DFT results

Zr2InC MAX phase [P63/mmc] was studied in GGA-PBE, where its near-Fermi-level density of states (DOS, window half-width ≈ 0.2 eV) equals 0.284 states/eV per atom.